IrLaCa (No. 107); rSCAN; mean atomic volume: 29.0 Å^3/atom
AlMg3Ba2 (No. 166); HSE; bulk modulus B0: 26 GPa
Ba2CoAgC (P4/mmm), at 6 GPa; r²SCAN; density of states within about 0.2 eV of the Fermi energy: 0.522 states/eV per atom
InGaSb2 (Pmn21); r²SCAN (remark: without LO-TO splitting); highest optical phonon frequency at Γ: 209 cm-1
Mg2PAt (No. 122); GGA-PBEsol; directional harmonic mean hole mass ⟨1/mh*⟩⁻¹: 1.021 m₀; VRH shear modulus G: 10.00 GPa; polycrystalline Young's modulus (Hill): 27.20 GPa; elastic tensor component C11: 38.88 GPa; elastic tensor component C12: 27.17 GPa
TaVC2 (Pmmn); GGA-PBEsol; Debye temperature from elastic constants: 687.7 K
Al4RhIr (No. 12); HISS; theoretical band gap Eg: 0.00 eV
CdInSb (No. 186); r²SCAN (remark: doubtful); density of states within about 0.2 eV of the Fermi energy: 0.510 states/eV per atom
Pd6MgY (No. 123), using the CaMgPd6 cell parameters; GGA-PBEsol; theoretical band gap Eg: 0.00 eV
LaScPt2Zn (I-4m2), +3% biaxial strain in the (001) plane; rMS-RPBEl; mean atomic volume: 21.5 Å^3/atom
ZnHg2Cd2Se5 (No. 160), (10-10) biaxial strain, ε = +2.4%; r²SCAN; unit-cell edge length a: 4.224 Å; c-axis length: 53.96 Å; crystal density: 6.340 g/cm3; mean nearest-neighbour distance: 2.614 Å; distance from mercury to the closest atom in its first coordination shell: 2.673 Å; longest Hg–neighbour distance in the first coordination sphere: 2.688 Å
ZnK4Sb2 (No. 166), (10-10) biaxial strain, ε = -1%; r2SCAN+D4; theoretical lowest direct band-gap energy E_dir: 1.399 eV
HgCs2Se (No. 225); WC; ΔEf: -0.76 eV per atom
rock-salt VC (No. 225); r²SCAN; bulk modulus B0: 322 GPa
Eu4SSe2Te (Cmmm); r²SCAN; density of states within about 0.2 eV of the Fermi energy: 1.364 states/eV per atom; spin polarization near the Fermi level: 99.43 %; largest single-site spin moment (m_max): 6.882 μ_B
Cd3Au2 (No. 164); DFT-LDA; density of states within about 0.2 eV of the Fermi energy: 0.324 states/eV per atom
TaGaO4 (No. 216); r²SCAN; crystal density: 3.490 g/cm3; mean nearest-neighbour distance: 1.818 Å; unit-cell edge length a: 8.429 Å; mean distance d_avg of the 4 nearest atoms from the Ta site: 1.836 Å
Sn3Bi2Sb6 (No. 160); r2SCAN+SOC; ΔEf: 0.04 eV per atom
Y2PTe (No. 12); optB88-vdW; density of states within about 0.4 eV of the Fermi energy: 0.368 states/eV per atom
VPt (Cmmm); HSE; density of states within about 0.2 eV of the Fermi energy: 0.566 states/eV per atom; Fermi velocity averaged over the Fermi surface: 4.204 10⁵ m/s
Hf4NiAl (I422); GGA-PBEsol (remark: without LO-TO splitting); highest optical phonon frequency at Γ: 353 cm-1
LuO3 (No. 63); GGA-PBEsol; mean atomic volume: 11.0 Å^3/atom
Pb2SeS3 (Pm); r²SCAN (remark: doubtful: the cell and its end members may not have kept one structure); PbSe2–PbS2 mixing energy (Pnnm endmembers as reference): -4.679 meV per atom
HfSn2SiO8 (No. 65); r²SCAN; mean atomic volume: 11.0 Å^3/atom
HgCu2GeTe2SSe (No. 8), +2.4% [001] uniaxial strain, lateral dimensions fixed; PET-MAD-S 1.6 (machine-learned potential); lowest optical phonon frequency at Γ (imaginary shown as negative): 29.16 cm-1
SnAlMg4 (No. 123); PET-OMAD-S (machine-learned potential) (remark: without LO-TO splitting); highest optical phonon frequency at Γ: 267 cm-1
ScAl2CrN (No. 123), using the CrFe2ScN cell parameters; GGA-PBEsol; theoretical band gap Eg: 0.00 eV
Ca4N2ClI (No. 187), under uniaxial strain of -3% in the [11-20] direction; GGA-PBEsol; E(ε) − E(0): 6.855 meV per atom; uniaxial normal stress (compression negative): -3.700 GPa
Sc3In2N5 (No. 160); MACE-MPA-0 (machine-learned potential); VRH shear modulus G: 41.79 GPa; polycrystalline Young's modulus (Hill): 112.6 GPa; elastic tensor component C11: 200.6 GPa; elastic tensor component C12: 100.5 GPa; elastic tensor component C13: 81.88 GPa; elastic tensor component C33: 179.7 GPa
Ca4GeSe5 (No. 79); r²SCAN; lowest optical phonon frequency at Γ (imaginary shown as negative): 50.88 cm-1
Al4AgCuIr2 (No. 21); PET-OMat-S (machine-learned potential); VRH shear modulus G: 87.84 GPa; polycrystalline Young's modulus (Hill): 224.6 GPa; Poisson's ratio (Voigt–Reuss–Hill average): 0.278; longitudinal wave speed cL in a polycrystal: 5.441 km/s; transverse acoustic velocity vT in polycrystalline form: 3.015 km/s; Debye temperature from elastic constants: 412.4 K
Na2CsAs (No. 160); HSE (remark: doubtful: it includes the strain energy of another functional's geometry); ΔEf: -0.41 eV per atom